{"formula": "single Sb adatom on the Rh(100) surface", "xc": "r2SCAN+rVV10", "remark": "the program warned about an electronic state", "d_TS(ad–Rh), shortest, lowest-barrier hop [Å]": 2.49, "vertical distance above the clean surface's outermost atom at the saddle of the minimum-barrier hop [Å]": 2.07, "Bader partial charge at the lowest-barrier hop's transition state [e]": 0.40, "absolute Hirshfeld spin moment of the adatom at the saddle point of the easiest hop [Bohr magnetons]": 0.00}